{"compound": "NbWSiC3", "space_group": "P3m1", "method": "DFT (PBEsol)", "lowest Γ-point phonon frequency excluding acoustic modes (imaginary reported as negative) [cm⁻¹]": 81.52}
{"compound": "SnZnAg2", "space_group": "Cmmm", "method": "BEEF-vdW", "lowest Γ-point phonon frequency excluding acoustic modes (imaginary reported as negative) [cm⁻¹]": 17.98}
{"compound": "Cd2MgS3", "space_group": "P-3m1", "system": "+4.5% (0001) biaxial strain", "method": "DFT (r2SCAN)", "lowest Γ-point phonon frequency excluding acoustic modes (imaginary reported as negative) [cm⁻¹]": 70.99, "mean electronic dielectric constant ε∞": 6.773, "polarization-averaged long-wavelength refractive index": 2.602}
{"compound": "Cd2GeSiSb4", "space_group": "I-4", "system": "at a pressure of 3 GPa", "method": "DFT (PBEsol)", "lowest Γ-point phonon frequency excluding acoustic modes (imaginary reported as negative) [cm⁻¹]": 21.95}
{"compound": "Ga2TeS", "space_group": "P63mc", "method": "MACE-MPA-0+D3(BJ) (machine-learned potential)", "lowest Γ-point phonon frequency excluding acoustic modes (imaginary reported as negative) [cm⁻¹]": 21.66}
{"compound": "Sc3SeO2", "space_group": "Immm", "method": "hybrid DFT (HSE06)", "lowest Γ-point phonon frequency excluding acoustic modes (imaginary reported as negative) [cm⁻¹]": -150.2}
{"compound": "Mn3V2", "space_group": "I4/mmm", "method": "PET-OMat-S (machine-learned potential)", "lowest Γ-point phonon frequency excluding acoustic modes (imaginary reported as negative) [cm⁻¹]": 150.9}
{"compound": "WRu2Ni", "space_group": "P4/mmm", "method": "DFT (PBEsol)", "lowest Γ-point phonon frequency excluding acoustic modes (imaginary reported as negative) [cm⁻¹]": 119.1}
{"compound": "AlGa2In2As5", "space_group": "R3m", "method": "DFT (PBEsol)", "lowest Γ-point phonon frequency excluding acoustic modes (imaginary reported as negative) [cm⁻¹]": 33.76, "mean phonon thermal conductivity κph at a temperature of 300 K [W/(m K)]": 14.82, "in-plane (⊥ c) lattice thermal conductivity at room temperature [W/(m K)]": 16.98, "orientation-averaged phonon thermal conductivity at room temperature for isotopically pure material [W/(m K)]": 14.91}
{"compound": "L12 InPt3", "space_group": "Pm-3m", "system": "+3.6% axial strain in the [001] direction", "method": "vdW-DF3-opt1", "lowest Γ-point phonon frequency excluding acoustic modes (imaginary reported as negative) [cm⁻¹]": 89.18}
{"compound": "PtS2Cl6", "space_group": "P-1", "system": "at a pressure of 6 GPa", "method": "rVV10", "lowest Γ-point phonon frequency excluding acoustic modes (imaginary reported as negative) [cm⁻¹]": 70.44}
{"compound": "SrPb2O2I2", "space_group": "C2/m", "system": "+2% biaxial strain in the (001) plane", "method": "r2SCAN+rVV10", "lowest Γ-point phonon frequency excluding acoustic modes (imaginary reported as negative) [cm⁻¹]": 37.05}